Calculated properties

interstitial O in amorphous In-Ga-Zn oxide (In:Ga:Zn = 1:1:4) | DD-PBE0 (remark: a learned potential made the glass; not checked against measurements; it may sooner change its charge at some sites; a lower hop is often missed) | standard deviation over sites of the lowest single-hop barrier (charge -2, the spare oxide ion moves on) 0.24 eV
H interstitial in an amorphous In-Zn mixed oxide (In:Zn = 1:5 by moles of metal) | HISS (remark: a learned potential made the glass; not checked against measurements) | σ of the lowest one-hop proton barrier to another O over sites, charge +1 0.28 eV
H interstitial in an amorphous In-La mixed oxide (In:La = 5:1 by moles of metal) | r2SCAN (remark: a learned potential made the glass; not checked against measurements) | σ of the lowest one-hop proton barrier to another O over sites, charge +1 0.30 eV | site-to-site standard deviation of the lowest H hopping barrier, metal-to-metal hops, q = -1 0.21 eV
interstitial Cl in amorphous In-Ga-Zn oxide (In:Ga:Zn = 4:1:1) | HSE06 (remark: a learned potential made the glass; not checked against measurements; a lower hop is often missed; one hop doesn't show how mobile it is) | standard deviation over sites of the lowest single-hop barrier for Cl migration, charge -1 0.45 eV